Nb2MoCN2 (space group P3m1), point defect Pb_{Nb} (next to 3 C and 3 N), substituted fraction x = 1/8
functional: r²SCAN+rVV10+SOC
energy of substitution: 6.73 eV